Relaxed structures from a DFT study of interstitial H near the interface of pseudomorphic Al0.5Ga0.5N on GaN(0001)

They can include metastable forms and reference structures, such as a clean host or a free molecule. Learned potentials proposed many of the starting structures, and made any amorphous part.

A periodic cell (Al40Ga120HN160, charge +1), relaxed in r2SCAN:
321
Lattice="12.7344 0 0 0 11.0283 0 0 0 25.6158" pbc="T T T"
N 0.011 1.846 0.728
N 3.192 1.838 0.667
N 6.374 1.839 0.719
N 9.555 1.84 0.676
N 1.595 4.604 0.668
N 4.813 4.617 0.699
N 7.965 4.596 0.674
N 11.149 4.601 0.723
N -0.001 7.356 0.676
N 3.186 7.358 0.72
N 6.37 7.356 0.674
N 9.554 7.356 0.722
N 1.597 10.114 0.723
N 4.777 10.11 0.675
N 7.964 10.113 0.721
N 11.143 10.114 0.677
Ga 3.222 3.7 1.168
Ga 1.602 0.919 1.335
Ga 4.781 0.913 1.322
Ga 7.973 0.922 1.339
Ga 11.142 0.92 1.33
Ga 0.003 3.688 1.336
Ga 6.39 3.675 1.327
Ga 9.551 3.674 1.326
Ga 1.586 6.443 1.323
Ga 7.958 6.433 1.325
Ga 11.147 6.442 1.342
Ga 4.785 6.454 1.327
Ga 3.192 9.198 1.34
Ga 6.369 9.191 1.325
Ga 9.559 9.196 1.341
Ga 12.728 9.194 1.326
H 2.225 3.121 2.912
N 3.066 3.612 3.248
N 1.609 0.931 3.305
N 4.798 0.896 3.289
N 7.965 0.917 3.297
N 11.147 0.926 3.293
N 0.011 3.688 3.305
N 6.345 3.665 3.289
N 9.54 3.672 3.289
N 4.753 6.419 3.29
N 7.949 6.425 3.288
N 11.14 6.436 3.3
N 1.578 6.466 3.29
N 3.186 9.196 3.299
N 6.368 9.175 3.288
N 9.552 9.191 3.298
N 12.727 9.203 3.288
Ga 6.381 1.824 3.936
Ga 9.553 1.836 3.935
Ga 12.73 1.839 3.945
Ga 4.826 4.624 3.943
Ga 7.958 4.593 3.931
Ga 11.124 4.597 3.93
Ga 6.369 7.346 3.932
Ga 3.174 7.367 3.937
Ga 9.543 7.352 3.929
Ga 12.711 7.379 3.937
Ga 1.584 10.104 3.931
Ga 4.79 10.085 3.938
Ga 7.96 10.103 3.93
Ga 11.137 10.117 3.935
Ga 3.236 1.711 4.013
Ga 1.502 4.705 4.012
N -0.001 1.839 5.895
N 3.188 1.825 5.921
N 6.364 1.832 5.888
N 9.547 1.837 5.888
N 1.58 4.606 5.921
N 4.75 4.582 5.865
N 7.946 4.59 5.883
N 11.134 4.594 5.886
N 6.356 7.342 5.884
N 9.542 7.349 5.885
N 3.175 7.352 5.889
N 12.727 7.355 5.891
N 1.587 10.109 5.887
N 4.774 10.105 5.891
N 7.953 10.104 5.886
N 11.138 10.111 5.889
Ga 1.577 0.909 6.546
Ga 7.96 0.913 6.529
Ga 11.136 0.917 6.532
Ga 3.169 3.67 6.54
Ga 6.362 3.666 6.529
Ga 9.542 3.674 6.528
Ga 12.713 3.672 6.545
Ga 4.763 6.434 6.529
Ga 7.953 6.429 6.526
Ga 11.133 6.433 6.529
Ga 3.179 9.192 6.533
Ga 6.366 9.183 6.529
Ga 9.546 9.187 6.527
Ga 12.726 9.193 6.532
Ga 4.79 0.905 6.553
Ga 1.582 6.454 6.553
N 1.586 0.917 8.491
N 4.774 0.915 8.493
N 7.954 0.917 8.482
N 11.138 0.919 8.482
N 3.177 3.674 8.482
N 6.357 3.675 8.477
N 9.544 3.675 8.478
N 12.727 3.675 8.491
N 1.586 6.436 8.493
N 4.768 6.427 8.478
N 7.953 6.431 8.476
N 11.137 6.432 8.482
N 3.179 9.189 8.485
N 6.363 9.186 8.479
N 9.546 9.189 8.481
N 12.73 9.191 8.482
Ga 3.181 1.835 9.126
Ga 6.366 1.836 9.127
Ga 9.547 1.838 9.12
Ga 12.726 1.835 9.13
Ga 1.585 4.596 9.126
Ga 4.768 4.592 9.127
Ga 7.954 4.595 9.118
Ga 11.132 4.595 9.126
Ga 6.364 7.349 9.119
Ga 3.18 7.352 9.128
Ga 9.544 7.351 9.121
Ga 12.726 7.355 9.126
Ga 1.586 10.105 9.129
Ga 4.774 10.104 9.126
Ga 7.954 10.106 9.122
Ga 11.138 10.109 9.121
N 3.183 1.839 11.074
N 6.362 1.837 11.078
N 9.549 1.839 11.071
N 12.728 1.836 11.081
N 1.59 4.596 11.074
N 4.769 4.593 11.077
N 7.956 4.595 11.068
N 11.135 4.593 11.078
N 9.544 7.35 11.075
N 3.179 7.35 11.079
N 6.365 7.351 11.069
N 12.732 7.353 11.074
N 1.586 10.107 11.08
N 4.774 10.109 11.074
N 7.953 10.107 11.076
N 11.141 10.11 11.071
Ga 1.59 0.919 11.711
Ga 4.771 0.917 11.72
Ga 7.958 0.919 11.709
Ga 11.136 0.917 11.72
Ga 3.178 3.674 11.722
Ga 6.365 3.677 11.71
Ga 9.544 3.674 11.719
Ga 12.731 3.677 11.71
Ga 1.586 6.432 11.72
Ga 4.774 6.433 11.71
Ga 7.953 6.431 11.717
Ga 11.139 6.434 11.71
Ga 3.182 9.19 11.712
Ga 6.363 9.187 11.719
Ga 9.548 9.19 11.707
Ga 12.728 9.189 11.721
N 1.622 0.938 13.66
N 4.743 0.901 13.682
N 7.989 0.938 13.658
N 11.109 0.901 13.682
N 0.029 3.695 13.659
N 3.151 3.659 13.684
N 6.397 3.695 13.659
N 9.517 3.659 13.681
N 1.559 6.416 13.683
N 7.926 6.415 13.681
N 4.805 6.452 13.659
N 11.172 6.452 13.659
N 3.213 9.209 13.661
N 6.335 9.172 13.682
N 9.581 9.209 13.657
N 12.701 9.173 13.683
Ga -0.001 1.839 14.278
Al 3.182 1.838 14.267
Ga 6.367 1.839 14.278
Al 9.549 1.839 14.265
Al 1.59 4.596 14.266
Ga 4.775 4.596 14.279
Al 7.957 4.596 14.265
Ga 11.142 4.596 14.278
Ga 3.183 7.353 14.279
Al 6.366 7.352 14.265
Ga 9.55 7.354 14.277
Al 12.732 7.353 14.266
Ga 1.591 10.111 14.279
Al 4.774 10.11 14.266
Ga 7.959 10.11 14.277
Al 11.141 10.11 14.265
N 3.15 1.82 16.161
N 9.518 1.82 16.159
N 0.029 1.857 16.235
N 6.397 1.857 16.235
N 1.559 4.577 16.16
N 4.805 4.613 16.236
N 7.926 4.577 16.159
N 11.172 4.614 16.235
N 6.334 7.334 16.159
N 12.701 7.334 16.16
N 3.213 7.37 16.236
N 9.58 7.371 16.234
N 1.621 10.128 16.235
N 4.742 10.091 16.16
N 7.988 10.128 16.234
N 11.109 10.091 16.159
Al 1.596 0.923 16.8
Ga 4.767 0.916 16.803
Al 7.964 0.923 16.798
Ga 11.134 0.915 16.803
Al 0.004 3.68 16.799
Ga 3.175 3.673 16.804
Al 6.372 3.68 16.799
Ga 9.543 3.673 16.803
Ga 1.583 6.43 16.804
Al 4.78 6.437 16.799
Ga 7.951 6.43 16.803
Al 11.146 6.437 16.799
Al 3.188 9.194 16.799
Ga 6.359 9.187 16.802
Al 9.555 9.194 16.799
Ga 12.726 9.187 16.803
N 1.628 0.942 18.694
N 7.996 0.941 18.693
N 0.036 3.699 18.694
N 6.403 3.699 18.694
N 4.812 6.455 18.694
N 11.178 6.456 18.693
N 3.219 9.213 18.693
N 9.587 9.213 18.693
N 4.744 0.903 18.764
N 11.112 0.902 18.763
N 3.153 3.66 18.765
N 9.52 3.659 18.762
N 1.56 6.417 18.764
N 7.929 6.417 18.762
N 6.337 9.174 18.762
N 12.703 9.174 18.763
Ga 0.008 1.844 19.329
Al 3.18 1.837 19.33
Ga 6.377 1.844 19.327
Al 9.548 1.838 19.329
Al 1.588 4.595 19.33
Ga 4.785 4.602 19.329
Al 7.957 4.595 19.328
Ga 11.151 4.602 19.329
Ga 3.192 7.359 19.328
Al 6.365 7.352 19.328
Ga 9.56 7.359 19.329
Al 12.73 7.352 19.328
Ga 1.6 10.115 19.329
Al 4.772 10.108 19.328
Ga 7.968 10.116 19.329
Al 11.139 10.109 19.329
N 3.151 1.82 21.226
N 9.519 1.82 21.223
N 1.559 4.578 21.227
N 7.928 4.578 21.222
N 6.336 7.335 21.221
N 12.7 7.335 21.223
N 4.743 10.091 21.222
N 11.109 10.092 21.224
N 0.033 1.859 21.294
N 6.403 1.858 21.292
N 4.81 4.616 21.297
N 11.176 4.617 21.293
N 3.217 7.375 21.292
N 9.585 7.373 21.293
N 1.625 10.13 21.294
N 7.993 10.13 21.293
Al 1.596 0.923 21.856
Ga 4.772 0.915 21.852
Al 7.968 0.923 21.858
Ga 11.136 0.917 21.857
Al 0.004 3.681 21.857
Ga 3.178 3.674 21.854
Al 6.379 3.68 21.852
Ga 9.546 3.673 21.856
Ga 1.584 6.435 21.852
Al 4.783 6.443 21.852
Ga 7.954 6.431 21.855
Al 11.149 6.439 21.858
Al 3.19 9.197 21.857
Ga 6.362 9.189 21.855
Al 9.558 9.196 21.859
Ga 12.727 9.189 21.857
N 1.629 0.942 23.756
N 4.748 0.9 23.816
N 8.001 0.943 23.756
N 11.114 0.903 23.821
N 0.037 3.7 23.756
N 3.156 3.662 23.828
N 6.414 3.697 23.751
N 9.522 3.659 23.82
N 1.559 6.421 23.817
N 7.928 6.416 23.819
N 4.816 6.465 23.751
N 11.181 6.457 23.757
N 3.222 9.216 23.756
N 6.338 9.175 23.819
N 9.59 9.214 23.757
N 12.702 9.175 23.821
Ga 4.801 4.611 24.347
Ga 0.008 1.844 24.381
Al 3.187 1.829 24.372
Ga 6.379 1.841 24.375
Al 9.553 1.839 24.389
Al 1.584 4.604 24.372
Al 7.965 4.597 24.386
Ga 11.149 4.603 24.379
Ga 3.19 7.361 24.375
Al 6.372 7.357 24.386
Ga 9.559 7.36 24.381
Al 12.732 7.356 24.388
Ga 1.598 10.114 24.378
Al 4.778 10.109 24.387
Ga 7.969 10.115 24.38
Al 11.142 10.112 24.39

A periodic cell (Al40Ga120HN160, net moment 1 μB), relaxed in r2SCAN:
321
Lattice="12.7344 0 0 0 11.0283 0 0 0 25.6158" pbc="T T T"
N 1.556 4.615 0.646
N 3.171 1.838 0.658
N 6.361 1.847 0.722
N 9.544 1.84 0.67
N 12.731 1.84 0.713
N 4.772 4.607 0.706
N 7.953 4.599 0.671
N 11.137 4.599 0.714
N 3.185 7.358 0.713
N 6.365 7.357 0.67
N 9.551 7.357 0.716
N 12.728 7.356 0.667
N 1.591 10.112 0.714
N 4.77 10.113 0.67
N 7.959 10.117 0.716
N 11.138 10.112 0.669
Ga 3.137 3.699 1.173
Ga 1.587 0.92 1.333
Ga 4.765 0.914 1.322
Ga 7.96 0.927 1.342
Ga 11.13 0.917 1.326
Ga 6.374 3.689 1.335
Ga 9.541 3.674 1.325
Ga 12.723 3.676 1.326
Ga 1.582 6.448 1.313
Ga 4.782 6.448 1.334
Ga 7.954 6.437 1.329
Ga 11.144 6.44 1.337
Ga 3.186 9.199 1.339
Ga 6.363 9.194 1.326
Ga 9.554 9.197 1.341
Ga 12.723 9.191 1.324
H 4.161 3.12 2.906
N 3.309 3.603 3.233
N 1.569 0.898 3.292
N 4.76 0.927 3.294
N 7.955 0.929 3.297
N 11.137 0.915 3.286
N 0.028 3.666 3.285
N 6.362 3.69 3.302
N 9.559 3.673 3.284
N 1.614 6.418 3.277
N 7.963 6.434 3.288
N 11.152 6.428 3.292
N 4.79 6.47 3.293
N 3.185 9.196 3.295
N 6.372 9.203 3.284
N 9.553 9.192 3.295
N 12.73 9.176 3.283
Ga 6.37 1.839 3.945
Ga 9.551 1.838 3.935
Ga 12.72 1.825 3.936
Ga 1.541 4.628 3.95
Ga 7.979 4.599 3.934
Ga 11.144 4.593 3.928
Ga 0 7.348 3.932
Ga 3.191 7.367 3.937
Ga 6.392 7.379 3.937
Ga 9.557 7.353 3.929
Ga 1.578 10.084 3.934
Ga 4.784 10.104 3.935
Ga 7.965 10.117 3.931
Ga 11.142 10.106 3.933
Ga 3.134 1.713 4.01
Ga 4.866 4.705 4.008
N 0.002 1.833 5.888
N 3.179 1.826 5.92
N 6.367 1.84 5.894
N 9.554 1.838 5.888
N 1.615 4.583 5.87
N 4.787 4.607 5.919
N 7.967 4.595 5.888
N 11.155 4.591 5.881
N 0.01 7.344 5.883
N 3.19 7.354 5.888
N 6.375 7.356 5.89
N 9.558 7.35 5.884
N 1.592 10.105 5.888
N 4.779 10.11 5.889
N 7.963 10.111 5.886
N 11.147 10.106 5.887
Ga 4.788 0.911 6.546
Ga 7.964 0.918 6.532
Ga 11.141 0.914 6.53
Ga 0.004 3.667 6.53
Ga 3.197 3.671 6.541
Ga 6.386 3.673 6.545
Ga 9.56 3.675 6.528
Ga 1.603 6.436 6.531
Ga 7.968 6.434 6.53
Ga 11.148 6.43 6.527
Ga 0.001 9.184 6.53
Ga 3.186 9.193 6.534
Ga 6.375 9.194 6.532
Ga 9.554 9.188 6.527
Ga 1.577 0.905 6.553
Ga 4.784 6.455 6.553
N 1.592 0.915 8.497
N 4.78 0.918 8.492
N 7.962 0.919 8.486
N 11.146 0.918 8.482
N 0.008 3.675 8.481
N 3.19 3.675 8.484
N 6.373 3.676 8.493
N 9.557 3.676 8.481
N 1.598 6.429 8.479
N 4.78 6.437 8.498
N 7.964 6.433 8.483
N 11.147 6.431 8.482
N 0.004 9.187 8.482
N 3.186 9.19 8.488
N 6.371 9.191 8.485
N 9.554 9.189 8.483
Ga 3.188 1.836 9.127
Ga 6.372 1.836 9.13
Ga 9.555 1.839 9.121
Ga 12.733 1.837 9.128
Ga 1.598 4.594 9.124
Ga 4.78 4.595 9.129
Ga 7.968 4.597 9.123
Ga 11.146 4.594 9.122
Ga 0.004 7.35 9.119
Ga 3.184 7.353 9.129
Ga 6.377 7.356 9.126
Ga 9.555 7.351 9.121
Ga 1.592 10.103 9.129
Ga 4.78 10.107 9.126
Ga 7.963 10.109 9.124
Ga 11.146 10.108 9.12
N 3.187 1.839 11.078
N 6.366 1.837 11.085
N 9.554 1.84 11.075
N 12.732 1.837 11.083
N 1.596 4.596 11.076
N 4.775 4.594 11.083
N 7.964 4.597 11.077
N 11.143 4.593 11.079
N 0.004 7.352 11.073
N 3.182 7.351 11.084
N 6.372 7.354 11.079
N 9.551 7.351 11.079
N 1.59 10.107 11.084
N 4.779 10.11 11.079
N 7.958 10.108 11.081
N 11.146 10.11 11.074
Ga 1.594 0.92 11.71
Ga 4.775 0.918 11.721
Ga 7.963 0.92 11.709
Ga 11.141 0.917 11.719
Ga 0.003 3.677 11.71
Ga 3.184 3.675 11.721
Ga 6.372 3.678 11.71
Ga 9.552 3.675 11.719
Ga 1.591 6.432 11.72
Ga 4.779 6.435 11.71
Ga 7.96 6.433 11.72
Ga 11.146 6.434 11.707
Ga 3.186 9.191 11.711
Ga 6.368 9.19 11.721
Ga 9.554 9.191 11.707
Ga 12.733 9.188 11.719
N 1.624 0.939 13.663
N 4.745 0.902 13.688
N 7.992 0.939 13.663
N 11.112 0.902 13.686
N 0.033 3.696 13.662
N 3.153 3.659 13.687
N 6.4 3.696 13.663
N 9.521 3.659 13.686
N 1.561 6.416 13.687
N 7.929 6.416 13.687
N 4.808 6.453 13.663
N 11.175 6.452 13.661
N 3.216 9.21 13.664
N 6.337 9.174 13.687
N 9.583 9.21 13.661
N 12.704 9.172 13.686
Ga 0.002 1.84 14.276
Al 3.184 1.839 14.266
Ga 6.37 1.84 14.277
Al 9.552 1.839 14.265
Al 1.593 4.596 14.266
Ga 4.778 4.597 14.277
Al 7.96 4.596 14.265
Ga 11.145 4.597 14.276
Al 0.001 7.353 14.265
Ga 3.186 7.354 14.277
Al 6.369 7.354 14.265
Ga 9.553 7.354 14.276
Ga 1.593 10.111 14.277
Al 4.777 10.111 14.266
Ga 7.962 10.111 14.276
Al 11.143 10.11 14.264
N 3.15 1.821 16.161
N 9.517 1.821 16.16
N 0.029 1.857 16.236
N 6.396 1.857 16.236
N 1.558 4.578 16.161
N 4.805 4.614 16.237
N 7.926 4.578 16.16
N 11.172 4.614 16.236
N 6.334 7.335 16.161
N 12.701 7.335 16.16
N 3.213 7.371 16.237
N 9.58 7.372 16.235
N 1.621 10.129 16.236
N 4.742 10.092 16.161
N 7.988 10.128 16.236
N 11.109 10.092 16.16
Al 1.595 0.923 16.797
Ga 4.767 0.917 16.801
Al 7.963 0.923 16.797
Ga 11.134 0.916 16.8
Al 0.003 3.681 16.797
Ga 3.175 3.674 16.802
Al 6.371 3.681 16.797
Ga 9.542 3.673 16.801
Ga 1.583 6.431 16.801
Al 4.779 6.438 16.797
Ga 7.951 6.431 16.801
Al 11.146 6.438 16.796
Al 3.187 9.195 16.796
Ga 6.359 9.188 16.801
Al 9.554 9.195 16.797
Ga 12.726 9.188 16.8
N 1.625 0.942 18.692
N 7.992 0.942 18.691
N 0.033 3.699 18.692
N 6.4 3.699 18.692
N 4.809 6.456 18.692
N 11.175 6.456 18.69
N 3.217 9.214 18.691
N 9.584 9.213 18.691
N 4.742 0.903 18.762
N 11.108 0.903 18.761
N 3.15 3.66 18.763
N 9.517 3.66 18.761
N 1.558 6.417 18.762
N 7.926 6.417 18.761
N 6.334 9.175 18.761
N 12.7 9.175 18.76
Ga 0.005 1.844 19.325
Al 3.178 1.838 19.327
Ga 6.374 1.845 19.326
Al 9.544 1.838 19.326
Al 1.585 4.595 19.326
Ga 4.782 4.602 19.327
Al 7.953 4.596 19.326
Ga 11.147 4.603 19.325
Ga 3.19 7.36 19.325
Al 6.362 7.353 19.326
Ga 9.556 7.36 19.327
Al 12.727 7.353 19.325
Ga 1.597 10.116 19.325
Al 4.77 10.109 19.326
Ga 7.965 10.117 19.327
Al 11.136 10.109 19.326
N 3.146 1.821 21.221
N 9.512 1.821 21.219
N 1.553 4.578 21.221
N 7.921 4.579 21.218
N 6.331 7.336 21.218
N 12.695 7.336 21.217
N 4.738 10.092 21.218
N 11.104 10.092 21.218
N 0.027 1.858 21.287
N 6.396 1.86 21.289
N 4.804 4.617 21.292
N 11.169 4.617 21.287
N 3.213 7.375 21.287
N 9.579 7.374 21.289
N 1.62 10.13 21.287
N 7.988 10.131 21.29
Al 12.732 3.68 21.849
Ga 1.58 6.436 21.847
Al 1.591 0.923 21.851
Ga 4.766 0.916 21.851
Al 7.961 0.925 21.856
Ga 11.129 0.917 21.853
Ga 3.172 3.675 21.851
Al 6.371 3.681 21.853
Ga 9.538 3.674 21.853
Al 4.779 6.442 21.851
Ga 7.948 6.432 21.854
Al 11.143 6.439 21.854
Al 3.186 9.198 21.853
Ga 6.357 9.189 21.854
Al 9.552 9.196 21.856
Ga 12.722 9.189 21.852
N 1.621 0.941 23.745
N 0.026 3.698 23.743
N 6.403 3.7 23.749
N 4.81 6.463 23.747
N 11.175 6.458 23.749
N 3.217 9.216 23.749
N 4.739 0.902 23.812
N 7.99 0.945 23.752
N 11.103 0.903 23.813
N 3.143 3.662 23.82
N 9.512 3.66 23.814
N 1.553 6.424 23.807
N 7.922 6.417 23.814
N 6.331 9.175 23.814
N 9.583 9.215 23.751
N 12.695 9.175 23.812
Al 3.175 1.83 24.369
Ga 6.369 1.845 24.38
Al 9.543 1.84 24.387
Ga 12.733 1.842 24.373
Al 1.57 4.606 24.356
Ga 4.787 4.61 24.36
Al 7.955 4.599 24.386
Ga 11.14 4.603 24.375
Ga 3.187 7.362 24.373
Al 6.365 7.357 24.386
Ga 9.553 7.36 24.379
Al 12.725 7.357 24.383
Ga 1.592 10.114 24.376
Al 4.771 10.111 24.385
Ga 7.962 10.117 24.38
Al 11.135 10.112 24.386

A periodic cell (Al40Ga120HN160, charge +1), relaxed in HSE06:
321
Lattice="12.7344 0 0 0 11.0283 0 0 0 25.6158" pbc="T T T"
N 3.179 1.786 0.612
Ga 3.174 3.672 0.576
N 1.544 4.619 0.612
N 0.004 1.842 0.715
N 6.363 1.841 0.716
N 9.547 1.838 0.676
N 4.805 4.613 0.666
N 7.952 4.593 0.676
N 11.143 4.596 0.721
N 3.183 7.35 0.716
N 6.361 7.349 0.676
N 9.551 7.354 0.721
N 12.732 7.351 0.675
N 1.592 10.111 0.72
N 4.772 10.108 0.674
N 7.959 10.112 0.721
N 11.139 10.11 0.676
Ga 1.586 0.918 1.346
Ga 4.777 0.912 1.333
Ga 7.965 0.921 1.346
Ga 11.134 0.916 1.332
Ga 6.374 3.673 1.348
Ga 9.543 3.672 1.333
Ga 12.73 3.673 1.347
Ga 1.585 6.44 1.333
Ga 4.776 6.443 1.348
Ga 7.954 6.431 1.333
Ga 11.144 6.437 1.346
Ga 3.187 9.194 1.345
Ga 6.364 9.188 1.332
Ga 9.554 9.194 1.346
Ga 12.725 9.189 1.332
H 3.216 3.694 2.543
N 1.599 0.923 3.3
N 4.768 0.921 3.291
N 7.957 0.924 3.3
N 11.144 0.922 3.292
N 0.008 3.681 3.3
N 6.364 3.681 3.302
N 9.549 3.675 3.291
N 1.589 6.428 3.291
N 4.777 6.43 3.302
N 7.956 6.432 3.293
N 11.144 6.435 3.3
N 3.185 9.188 3.3
N 6.365 9.191 3.291
N 9.552 9.194 3.3
N 12.731 9.191 3.291
N 3.188 3.679 3.547
Ga -0.001 1.838 3.94
Ga 6.366 1.838 3.941
Ga 9.551 1.839 3.937
Ga 7.967 4.597 3.938
Ga 11.136 4.596 3.935
Ga 3.182 7.351 3.941
Ga 6.373 7.359 3.938
Ga 9.549 7.354 3.934
Ga 12.73 7.359 3.938
Ga 1.588 10.103 3.935
Ga 4.778 10.104 3.938
Ga 7.959 10.112 3.934
Ga 11.142 10.113 3.937
Ga 3.185 1.779 4
Ga 1.541 4.628 4
Ga 4.833 4.629 4.007
N 0.002 1.84 5.894
N 3.184 1.828 5.932
N 6.364 1.84 5.895
N 9.551 1.839 5.892
N 1.583 4.602 5.932
N 4.787 4.603 5.937
N 7.959 4.595 5.893
N 11.143 4.595 5.891
N 0.001 7.354 5.892
N 3.183 7.351 5.896
N 6.367 7.354 5.893
N 9.55 7.353 5.89
N 1.591 10.11 5.891
N 4.776 10.111 5.893
N 7.958 10.111 5.89
N 11.143 10.111 5.891
Ga 7.96 0.919 6.531
Ga 11.141 0.919 6.531
Ga 9.551 3.677 6.532
Ga 12.724 3.674 6.55
Ga 7.96 6.435 6.532
Ga 11.141 6.434 6.531
Ga 3.183 9.193 6.534
Ga 6.369 9.192 6.532
Ga 9.55 9.191 6.529
Ga 12.732 9.192 6.532
Ga 1.583 0.913 6.55
Ga 4.783 0.913 6.551
Ga 3.184 3.678 6.553
Ga 6.378 3.673 6.553
Ga 1.589 6.445 6.551
Ga 4.777 6.446 6.553
N 1.588 0.918 8.5
N 4.778 0.918 8.498
N 7.958 0.92 8.488
N 11.142 0.92 8.485
N 3.183 3.677 8.5
N 6.369 3.675 8.502
N 9.55 3.677 8.486
N 12.731 3.675 8.5
N 1.591 6.438 8.498
N 4.774 6.438 8.502
N 7.958 6.434 8.486
N 11.142 6.433 8.488
N -0.001 9.191 8.486
N 3.182 9.192 8.49
N 6.367 9.191 8.486
N 9.55 9.191 8.486
Ga 3.184 1.837 9.13
Ga 6.369 1.836 9.135
Ga 9.551 1.84 9.123
Ga 12.729 1.837 9.134
Ga 1.59 4.598 9.13
Ga 4.775 4.596 9.133
Ga 7.962 4.598 9.128
Ga 11.138 4.596 9.13
Ga 3.181 7.356 9.136
Ga 6.371 7.356 9.128
Ga 9.549 7.353 9.124
Ga 12.732 7.355 9.127
Ga 1.589 10.107 9.131
Ga 4.777 10.108 9.129
Ga 7.958 10.11 9.124
Ga 11.142 10.111 9.121
N 3.185 1.839 11.083
N 6.364 1.837 11.089
N 9.552 1.84 11.078
N 12.73 1.837 11.089
N 1.593 4.597 11.083
N 4.772 4.595 11.089
N 7.961 4.598 11.081
N 11.139 4.595 11.086
N 0 7.354 11.08
N 3.18 7.352 11.09
N 6.37 7.355 11.081
N 9.547 7.351 11.082
N 1.588 10.107 11.087
N 4.776 10.11 11.082
N 7.955 10.109 11.082
N 11.144 10.111 11.076
Ga 1.592 0.92 11.714
Ga 4.772 0.918 11.725
Ga 7.961 0.92 11.712
Ga 11.138 0.918 11.723
Ga 0 3.678 11.714
Ga 3.18 3.675 11.725
Ga 6.369 3.678 11.714
Ga 9.547 3.675 11.723
Ga 1.587 6.433 11.725
Ga 4.777 6.435 11.714
Ga 7.957 6.433 11.723
Ga 11.142 6.435 11.712
Ga 3.184 9.192 11.716
Ga 6.365 9.19 11.723
Ga 9.552 9.192 11.708
Ga 12.73 9.19 11.723
N 1.621 0.938 13.667
N 4.744 0.903 13.691
N 7.989 0.938 13.665
N 11.111 0.902 13.688
N 0.03 3.695 13.667
N 3.152 3.659 13.692
N 6.396 3.695 13.667
N 9.52 3.659 13.689
N 1.56 6.416 13.691
N 7.928 6.416 13.689
N 4.805 6.451 13.667
N 11.172 6.452 13.665
N 3.213 9.209 13.669
N 6.336 9.174 13.689
N 9.58 9.209 13.662
N 12.703 9.173 13.689
Ga 0.001 1.84 14.282
Al 3.181 1.838 14.27
Ga 6.369 1.84 14.282
Al 9.549 1.838 14.266
Al 1.59 4.595 14.27
Ga 4.777 4.597 14.283
Al 7.957 4.595 14.268
Ga 11.144 4.597 14.28
Ga 3.185 7.354 14.282
Al 6.365 7.352 14.268
Ga 9.552 7.355 14.278
Al 12.732 7.352 14.268
Ga 1.592 10.112 14.281
Al 4.774 10.11 14.268
Ga 7.961 10.111 14.279
Al 11.14 10.109 14.266
N 3.15 1.821 16.168
N 9.517 1.82 16.162
N 0.028 1.856 16.242
N 6.394 1.856 16.242
N 1.56 4.576 16.168
N 4.802 4.612 16.243
N 7.925 4.577 16.165
N 11.171 4.612 16.24
N 6.333 7.334 16.165
N 12.702 7.334 16.165
N 3.211 7.368 16.242
N 9.579 7.37 16.236
N 1.619 10.128 16.24
N 4.743 10.092 16.165
N 7.987 10.126 16.237
N 11.109 10.091 16.162
Al 1.597 0.923 16.801
Ga 4.765 0.915 16.804
Al 7.964 0.922 16.796
Ga 11.131 0.913 16.799
Al 0.004 3.681 16.801
Ga 3.173 3.672 16.807
Al 6.371 3.681 16.8
Ga 9.541 3.671 16.799
Ga 1.581 6.428 16.804
Al 4.78 6.436 16.8
Ga 7.95 6.429 16.799
Al 11.146 6.437 16.796
Al 3.188 9.194 16.795
Ga 6.359 9.186 16.799
Al 9.555 9.194 16.797
Ga 12.723 9.186 16.799
N 1.627 0.94 18.7
N 7.994 0.938 18.692
N 0.034 3.699 18.7
N 6.399 3.698 18.7
N 4.81 6.451 18.7
N 11.173 6.455 18.691
N 3.217 9.211 18.69
N 9.584 9.21 18.693
N 4.741 0.902 18.769
N 11.108 0.9 18.76
N 3.151 3.659 18.776
N 9.518 3.657 18.76
N 1.558 6.414 18.769
N 7.928 6.416 18.76
N 6.336 9.173 18.76
N 12.7 9.173 18.76
Ga 0.002 1.841 19.319
Al 3.177 1.836 19.333
Ga 6.379 1.841 19.319
Al 9.544 1.835 19.324
Al 1.585 4.592 19.333
Ga 4.783 4.6 19.33
Al 7.956 4.595 19.321
Ga 11.145 4.603 19.32
Ga 3.191 7.361 19.318
Al 6.366 7.351 19.321
Ga 9.558 7.359 19.326
Al 12.723 7.352 19.321
Ga 1.597 10.11 19.32
Al 4.77 10.103 19.321
Ga 7.968 10.114 19.325
Al 11.134 10.107 19.325
N 3.148 1.822 21.244
N 9.515 1.819 21.22
N 1.56 4.574 21.244
N 7.928 4.579 21.215
N 6.338 7.335 21.215
N 12.692 7.335 21.215
N 4.741 10.084 21.215
N 11.104 10.09 21.22
N 0.023 1.853 21.282
N 6.403 1.853 21.283
N 4.803 4.612 21.314
N 11.167 4.617 21.284
N 3.213 7.376 21.282
N 9.579 7.371 21.291
N 1.619 10.122 21.284
N 7.99 10.128 21.29
Al 1.58 0.912 21.837
Ga 4.782 0.902 21.833
Al 6.388 3.672 21.837
Al 12.721 3.672 21.837
Ga 1.577 6.449 21.832
Al 4.782 6.455 21.837
Al 7.968 0.92 21.854
Ga 11.127 0.911 21.852
Ga 3.174 3.672 21.855
Ga 9.54 3.671 21.851
Ga 7.951 6.429 21.853
Al 11.143 6.437 21.854
Al 3.187 9.197 21.852
Ga 6.362 9.185 21.851
Al 9.555 9.193 21.857
Ga 12.718 9.186 21.851
N 1.603 0.92 23.73
N 0.006 3.688 23.73
N 6.429 3.686 23.733
N 4.816 6.485 23.733
N 4.761 0.88 23.792
N 7.996 0.94 23.753
N 11.104 0.899 23.816
N 9.517 3.655 23.814
N 1.549 6.442 23.792
N 7.924 6.412 23.817
N 11.174 6.453 23.754
N 3.217 9.214 23.753
N 6.34 9.172 23.814
N 9.584 9.211 23.755
N 12.692 9.173 23.814
N 3.148 3.657 23.911
Al 3.179 1.741 24.309
Al 1.504 4.641 24.309
Ga 4.872 4.652 24.297
Ga 6.38 1.834 24.378
Al 9.546 1.836 24.391
Ga 12.729 1.837 24.375
Al 7.97 4.595 24.391
Ga 11.132 4.601 24.382
Ga 3.185 7.364 24.377
Al 6.376 7.363 24.391
Ga 9.554 7.358 24.383
Al 12.717 7.362 24.389
Ga 1.586 10.099 24.381
Al 4.779 10.095 24.389
Ga 7.968 10.114 24.383
Al 11.133 10.109 24.392
